compound  space group  method  remark  formation energy [eV per atom]
OsV  Pm-3m, #221  RPA@PBEsol  doubtful: it includes the strain energy of another functional's geometry  -0.24
BaSr2Y  P4/mmm, #123  MACE-MPA-0 (machine-learned potential)  -  0.15
C3Ta2Ti  I4/mmm, #139  LDA  doubtful: it includes the strain energy of another functional's geometry  -0.83
IrNiTa  Imm2, #44  optB86b-vdW  doubtful: it includes the strain energy of another functional's geometry  -0.44
BaO2Y2  I4/mmm, #139  HSE06  -  -2.43
AsNaSe3  C2/m, #12  GGA-PBEsol  -  -0.33
N3Sc2Y  Immm, #71  GGA-PBEsol  -  -1.97
BiCa2I  R-3m, #166  RPA@r²SCAN  -  -1.35
AgCuGeHgS3Te  P1, #1  r²SCAN  -  -0.28
AgMg2AlO4  I-42m  RPA@r²SCAN  -  -2.51
CrNi2Pd  P4/mmm  MACE-MPA-0 (machine-learned potential)  -  0.02
AlNaS2  I-4m2, #119  WC  doubtful: it includes the strain energy of another functional's geometry  -1.17